DFT results

Task: estimate the HSE06 result for the (100) face of Cd₄HgSSe₄ [No. 44] (8.6 Å thick film).
Answer: ionization potential 6.23 eV

Q: What does HSE06 give for the (112̄0) face of LaAuO [No. 166] (10.1 Å thick film)?
A: The ionization potential is 3.81 eV.

Q: What does HSE06 give for the (110) face of Sr₃BeN₂O [No. 123] (10.6 Å thick film)?
A: The ionization potential is 3.27 eV.

Task: estimate the HSEsol result for the (112̄0) face of LiLuTe₂ [No. 164] (4.2 Å thick film).
Answer: ionization potential 6.21 eV

Q: What does LDA give for the (010) surface of PbHfO3 [P21/m] (10.3 Å film)?
A: The ionization potential is 5.48 eV.

Q: What does HSE12 give for the (100) surface of HgZn2Te3 [I-4m2] (4.4 Å film)?
A: The ionization potential is 5.77 eV.

Task: estimate the rVV10 result for a sheet of InGaSe2 [Pmm2] (1 layer).
Answer: ionization potential 5.92 eV

Q: What does r2SCAN+rVV10 give for the (010) surface of YCuO3 [Pbcm] (18.2 Å film)?
A: The ionization potential is 5.65 eV.

Task: estimate the PBEsol result for the (010) face of Li₃SbNi₂O₆ [No. 12] (8.9 Å thick film).
Answer: ionization potential 4.85 eV

Q: What does LDA give for the (112̄0) face of RbK₄CuSb₂ [No. 166] (11.8 Å thick film)?
A: The ionization potential is 2.13 eV.

Q: What does LDA give for the (010) face of AgInTe₂ [No. 33] (13.6 Å thick film)?
A: The ionization potential is 5.22 eV.

Q: What does r2SCAN give for the (11-20) surface of wurtsalt ZnZrN2 [P3m1] (8.2 Å film)?
A: The ionization potential is 4.47 eV.

Task: estimate the HISS result for the (110) face of Pb₄SnS₅ [No. 87] (19.7 Å thick film).
Answer: ionization potential 4.41 eV

Q: What does HSE06 give for the (110) face of MgInBi [No. 216] (5.0 Å thick film)?
A: The ionization potential is 3.69 eV.

Q: What does HISS give for the (100) face of Cd₂SnSiP₄ [No. 82] (5.8 Å thick film)?
A: The ionization potential is 5.24 eV.

Q: What does HSE06 give for the (010) face of CdZn₃S₂Se₂ [No. 8] (9.9 Å thick film)?
A: The ionization potential is 6.46 eV.

Q: What does MS0 give for the (100) surface of Li2RaGeSe4 [I-42m] (7.0 Å film)?
A: The ionization potential is 5.96 eV.

Task: estimate the HSEsol+SOC result for the (010) face of monoclinic RhBi₂ (6.8 Å thick film) (remark: doubtful: this k-mesh is coarse for a metal).
Answer: ionization potential 4.13 eV

Task: estimate the r2SCAN+rVV10 result for the (100) face of Tl₂HgSnTe₄ [No. 121] (16.8 Å thick film).
Answer: ionization potential 5.43 eV

Task: estimate the r2SCAN result for the (100) surface of Ga6PAs5 [C2] (17.9 Å film).
Answer: ionization potential 5.20 eV

Q: What does GAM give for the (100) face of CdHg₄STe₄ [No. 44] (9.0 Å thick film)?
A: The ionization potential is 5.07 eV.

Q: What does HSE06 give for the (001) face of ZrTiO₄ [No. 12] (7.2 Å thick film)?
A: The ionization potential is 7.20 eV.

Task: estimate the rVV10 result for a two-dimensional (2D) nanosheet of RhPoAt [No. 12] (3-layer).
Answer: ionization potential 4.48 eV

Task: estimate the SG4 result for a two-dimensional (2D) nanosheet of CdHgAsBr [No. 51] (1-layer).
Answer: ionization potential 5.37 eV

Task: estimate the HSEsol result for the (11-20) surface of Pb2SnS2Te [P-3m1] (4.3 Å film).
Answer: ionization potential 5.20 eV

Q: What does r2SCAN+D3(BJ) give for a two-dimensional (2D) nanosheet of Cu₂HfSe₃ [No. 11] (1-layer)?
A: The ionization potential is 4.93 eV.

Task: estimate the r2SCAN result for the (110) face of Cs₂GeBr₆ [No. 225] (3.8 Å thick film).
Answer: ionization potential 6.51 eV

Task: estimate the TASK result for a (100) slab of CsHSe (≈10-Å-thick layer, indices in the ordered crystal's lattice basis).
Answer: ionization potential 4.18 eV

Q: What does HSE06 give for the (100) face of SrBe₂N₂ [No. 140] (8.4 Å thick film)?
A: The ionization potential is 5.04 eV.

Task: estimate the HSEsol+SOC result for the (110) face of Pb₆S₅Te [No. 10] (3.7 Å thick film).
Answer: ionization potential 4.72 eV

Task: estimate the vdW-DF2 result for the (110) face of CuBi₃O₆ [No. 10] (6.3 Å thick film).
Answer: ionization potential 5.34 eV

Q: What does HSE06+D3(BJ) give for a two-dimensional (2D) nanosheet of HfTiSnS₆ [No. 8] (2-layer) (remark: doubtful)?
A: The ionization potential is 7.05 eV.